Simulation summary

compound	symmetry	case	theory	result
YRuIr	Imma	+3% biaxial strain in the (001) plane, other dimensions held	r2SCAN	density of states within about 0.2 eV of the Fermi level 0.965 states/eV per atom; energy relative to the unstrained cell 39.04 meV/atom; mean in-plane stress, positive in tension 10.92 GPa
TiWCAs	P6₃mc	-	HSE06	density of states within about 0.2 eV of the Fermi level 0.332 states/eV per atom